First-principles data

orthorhombic Al3Ni3Er5Ge4 (space group Pmmn) by DFT (r2SCAN) → resistivity times mean free path along worst axis 103 ×10⁻¹⁶ Ω m²
orthorhombic SnIrTi6 (space group Amm2) by DFT (r2SCAN) → volume 17.1 Å³/atom
rhombohedral Cu2CaSi (space group R3m) by DFT (r2SCAN) → unscreened plasma energy of free electrons 4.95 eV, least unscreened plasma energy over polarisations 2.74 eV, lowest plasmon 13.19 eV, plasmonic quality −ε1/ε2 at 633 nm 0.45, sunlight absorbed by an opaque piece 43 %, daylight through a 10 nm film 44 %
monoclinic La4N2Te2S (space group C2/m) by r2SCAN+rVV10 → bulk modulus 58 GPa
MgNbRuGa (space group F-43m) by DFT (r2SCAN) → energy of formation -0.31 eV/atom
α-SnPbF4 (space group P4/nmm) by r2SCAN+rVV10 → mean Bader basin volume (Pb) 19.7 Å³, mean Bader basin volume (Sn) 22.4 Å³, mean Bader basin volume (F) 12.9 Å³
triclinic C18H26N4O12Zn (space group P-1) by r2SCAN+rVV10 → energy of formation -0.55 eV/atom
Au2SbTe (space group R3m) by DFT (r2SCAN) → unscreened plasma energy of free electrons 6.20 eV, least unscreened plasma energy over polarisations 5.85 eV, lowest plasmon 13.28 eV, plasmonic quality −ε1/ε2 at 633 nm 0.81, sunlight absorbed by an opaque piece 24 %, daylight through a 10 nm film 15 %
cubic PaTl3F8 (space group Pm-3m) by r2SCAN shifted to the HSE06 gap → refractive index at long wavelengths 1.77, electronic permittivity 3.13, refractive index at 589 nm 1.81, Abbe number 26, onset of direct absorption at 1 per μm 4.48 eV, theoretical onset above band gap 0.07 eV
tetragonal VEuSrO2Br2 (space group I4mm), 151Eu Mössbauer resonance by DFT (r2SCAN) → isomer shift against EuF3 (Eu) -13.2 mm/s, quadrupole coupling (Eu) 11.58 mm/s, field gradient Vzz (Eu) 9.21 ×10²¹ V/m², field gradient's asymmetry (Eu) 0.02
tetragonal EuCsI3 (space group P4/mbm) by r2SCAN+rVV10 shifted to the HSE06 gap → refractive index at long wavelengths 1.78, electronic permittivity 3.17, refractive index at 589 nm 1.82, birefringence at long wavelengths 0.001, birefringence at 589 nm 0.001, Abbe number 25
tetragonal V2TaHfGe2 (space group P4mm) by DFT (r2SCAN) → interband ε2 (3 eV) 18, interband ε2 (5 eV) 9.2